First-principles data

compound, method, interface separation energy [J/m2], shortest interatomic distance across the interface [Å], interfacial dipole shift [eV]
film of CoCr2O4(111) on WSe2(0001), r²SCAN+rVV10, 0.313, 2.65, 0.498